DFT results

SCAN gives Ag2 In1 Ti1 [P4mm] an energy of formation of -0.08 eV per atom.